| Formula | Symmetry | System | Theory | Remark | Result |
|---|---|---|---|---|---|
| (11-20)-oriented CuAuPt2 surface | P63/mmc, No. 194 | 4.1 Å thin film | r²SCAN | - | mean distance to the nearest neighbour 2.567 Å; distance between the film's outermost nuclei 2.883 Å; shortest distance between two atoms 2.395 Å |
| skippenite (Bi2Se2Te) | - | iodine on the selenium site, substitution level 1/14 | DFT-LDA | doubtful: it includes the strain energy of another functional's geometry | substitution energy -0.17 eV |
| ordered InP0.25As0.25Sb0.5 | P3m1, No. 156 | bismuth on the arsenic site, substitution level 1/4 | GGA-PBEsol | - | substitution energy 0.64 eV |
| Cs3RbCd2Pb2 | Pm | neutral Pb-on-Cd antisite, 32-atom cell, from the pure elements | r²SCAN | - | formation energy 0.31 eV |
| (100)-oriented Ni2PtFe surface | I-4m2, No. 119 | 3.6 Å thin film | r²SCAN | - | surface energy 2.37 J/m² |
| ordered PbSnS0.5Se1.5 | R-3m, No. 166 | neutral vacancy on the sulfur sublattice, vs. pure elements, 32 atoms/cell | GGA-PBEsol | - | formation energy 2.14 eV |
| (101)-oriented Pd5HfSc4 surface | P4/mmm, No. 123 | 12.8 Å thin film | HSE | - | calculated band gap 0.00 eV |
| Ga9Ni2Sr | P6/mmm, No. 191 | lead on the gallium site (2-fold site), substitution level 1/18 | HSE12s | - | density of states within about 0.4 eV of the Fermi level 0.302 states/eV per atom |
| (10-11)-oriented Mo6V surface | R-3m, No. 166 | 7.5 Å thin film | DFT-LDA | - | calculated band gap 0.00 eV |
| Rb4NiO4 | C2/m | (010) surface, 6.3 Å film | r²SCAN | - | ionization potential 1.25 eV |
| AlAgSSe | I212121, No. 24 | zinc on the aluminum site, substitution level 1/8 | r2SCAN+rVV10 | doubtful: the moment doesn't fit the electron count, so bands are partly filled on this k-mesh | net spin moment of the cell 0.711 μB; largest spin moment on one atom 0.079 μB |
| (010)-oriented Al8Ir2Ge surface | C2/m, No. 12 | 14.2 Å thin film | HSE | doubtful: it includes the strain energy of another functional's geometry | surface energy 1.41 J/m² |